First-principles data

- amorphous-phase InGaZnO$_4$, reaction Ga-O + HCl → Ga-Cl + H-O of one molecule with one Ga-O bond, one bond selected for low TS and product energies, r = 1.91 Å, CN(attacked Ga) = 5 O, CN(leaving O) = 3 Ga, angles to the bond at the leaving atom 125° and 131°: r2SCAN+rVV10 (remark: a learned potential made the glass; other bonds change too; the molecule falls apart with no barrier; includes a lasting rearrangement of the glass) ZPE(products) − ZPE(free reactant molecule) − ZPE(empty glass) 0.15 eV